DFT results

Calculations on ThI2Br2 in I-4, #82 with r²SCAN+rVV10 yield a theoretical density of 6.01 g/cc, an energy above the lowest-energy combination of other phases of 26 meV/atom and a cohesive energy of the solid of 4.11 eV/atom.

Calculations on Th2SbTe4 in P42/nmc with r²SCAN+rVV10 yield a theoretical density of 8.51 g/cc, an energy above the lowest-energy combination of other phases of 173 meV/atom, a cohesive energy of the solid of 4.72 eV/atom and a DOS at the Fermi level of 0.52 per eV per atom.

Calculations on Mn2Rh3Ge in P-3m1, #164 with r2SCAN yield a theoretical density of 9.86 g/cc, an energy above the lowest-energy combination of other phases of -18 meV/atom, a cohesive energy of the solid of 5.02 eV/atom and a DOS at the Fermi level of 0.25 per eV per atom.

Calculations on CsKFe2S4 in C2, #5 with r2SCAN yield a theoretical density of 3.07 g/cc, an energy above the lowest-energy combination of other phases of 12 meV/atom and a cohesive energy of the solid of 3.89 eV/atom.

With r²SCAN+rVV10, we obtain for Zr2Te3I in P2/m a theoretical density of 6.12 g/cc, an energy above the lowest-energy combination of other phases of 40 meV/atom, a cohesive energy of the solid of 4.53 eV/atom and a DOS at the Fermi level of 0.44 per eV per atom.

Calculations on Ca4Mg4Fe3H22 in P-43m, #215 with r2SCAN yield a theoretical density of 2.54 g/cc, an energy above the lowest-energy combination of other phases of -8 meV/atom and a cohesive energy of the solid of 2.91 eV/atom.

With r2SCAN, we obtain for LiScS2 in Cm a theoretical density of 2.70 g/cc, an energy above the lowest-energy combination of other phases of 17 meV/atom and a cohesive energy of the solid of 4.88 eV/atom.

Calculations on BaGdScO4 in Cmcm, #63 with r2SCAN yield a theoretical density of 6.48 g/cc, an energy above the lowest-energy combination of other phases of -19 meV/atom and a cohesive energy of the solid of 6.63 eV/atom.